Calculations on the reaction O-H* + HfCp(NMe2)3 → O-Hf(C5H5)(NMe2)2* + HNMe2 (HfCp(NMe2)3 = (cyclopentadienyl)tris(dimethylamido)hafnium) at a full inhibitor layer of trimethoxy(phenyl)silane (bound by SiPh(OMe)3 + H* → SiC8H11O2* + CH4O; 2.5 per nm²) on amorphous HfO2 with 6.7 OH per nm² (1.19 nm² cell, gas at 10 Pa) with transition-state theory on ωB97M-V//r2SCAN+rVV10 (remark: not checked against measurements; a structure isn't fully relaxed; from a constrained structure, not a true saddle; one patch of a glass that a learned potential made; with estimated vibrations) yield a log10 of the surface reaction rate constant relative to the adsorbed state, k in s⁻¹, T = 250 °C of -46.4.
With transition-state theory on HSE06-D3(BJ)//r2SCAN+rVV10, we obtain for the reaction O-[C3H9Si]* + Si(NCO)4 → O-Si(NCO)3* + [C3H9Si]NCO at a full inhibitor layer of (dimethylamino)trimethylsilane (bound by SiMe3(NMe2) + H* → SiC3H9* + C2H7N; 0.7 per nm²) on methylated amorphous SiO₂ with 2.8 Si-CH₃/nm² and 1.4 OH/nm² (model of SiOCH) (1.45 nm² cell, gas at 10 Pa) (remark: not checked against measurements; one patch of a glass that a learned potential made; the slab may have a lower form; with estimated vibrations) a log10 of the surface reaction rate constant relative to the adsorbed state, k in s⁻¹, T = 250 °C of -12.8.